DFT results

According to r²SCAN+U, K3NiF6 [C2/m] has a maximum local moment m_max of 2.22 μ_B and a net magnetization of 0.22 T.

At the r²SCAN+rVV10 level, Rb3FeS3 [P21/c] shows a maximum local moment m_max of 3.50 μ_B, a net magnetization of 0.00 T and a ferromagnetic stabilization energy relative to the lowest competing magnetic order of -181 meV per magnetic atom.